Computed values

We ran r2SCAN meta-GGA on ordered In$_{0.125}$Ga$_{0.75}$Al$_{0.125}$ [P4/mmm] and found that its mean Bader effective charge Q$_B$ of In is 0.22 e, its mean Bader effective charge Q$_B$ of Ga is -0.14 e and its mean Bader effective charge Q$_B$ of Al is 0.65 e.